Simulation summary

Within r²SCAN+U+rVV10, CrSiF6·4H2O (P2_1/c) is found to have an electrons per atom (filled shells, O 2p) of 5.0, a band centre from the valence band top (filled shells, O 2p) of -6.90 eV, an electrons per atom (filled shells, F 2p) of 5.6 and a band centre from the valence band top (filled shells, F 2p) of -6.47 eV.

V6FeCo (I4/mmm) was studied in r²SCAN, where its volume equals 12.6 Å³ per atom.

Nb6Ru2Al (C2/m) was studied in r²SCAN, where its interband ε2 (3 eV) equals 21 and its interband ε2 (5 eV) equals 15.

FeCo6Si3 (P2_1/m) was studied in r²SCAN, where its shear modulus equals 105 GPa, its Young's modulus equals 274 GPa, its Poisson ratio equals 0.31, its density equals 7.67 g/cm³, its hydrostatic bulk modulus equals 235 GPa and its universal anisotropy index equals 0.78.

HfRhAl (P-62m) was studied in r²SCAN, where its interband ε2 (0.5 eV) equals 71, its interband ε2 (0.75 eV) equals 27, its interband ε2 (1 eV) equals 23, its interband ε2 (1.25 eV) equals 18, its interband ε2 (1.5 eV) equals 15 and its interband ε2 (2 eV) equals 22.

KMg6(P3O10)(P2O7)2 (P2_1/m) was studied in HSE06, where its calculated band gap equals 7.33 eV.

Cu4CrSe4 (I-42m) was studied in r²SCAN, where its magnetisation equals 0.13 T and its spin polarisation at Fermi level equals 98 %.

Within r²SCAN, Ta6CrMn5 (Cmmm) is found to have an elastic constant (C44) of 88.2 GPa, an elastic constant (C55) of 90.6 GPa and an elastic constant (C66) of 174 GPa.

Within r²SCAN, BaIr2GaAs (I4mm) is found to have an absorption of a small sphere in water (400 to 700 nm) of 16 μm²/μm³ and an absorption of a small sphere in water (700 to 1350 nm) of 5.5 μm²/μm³.

Within r²SCAN, HfGe (P63/mmc) is found to have a states at the Fermi level of 0.12 per eV per atom.

Within r²SCAN+rVV10, Cu2Mo(NH3)4(CN)8 (Fdd2) is found to have a nearest neighbours (N–H) of 1.02 Å, a nearest neighbours (C–N) of 1.16 Å, a nearest neighbours (Cu–N) of 1.95 Å and a nearest neighbours (Mo–C) of 2.12 Å.

Within r²SCAN, Li6Sr3Nb2O11 (Pmma) is found to have a hole mass (along a) of 1.3 m_e and a hole mass (along c) of 4.7 m_e.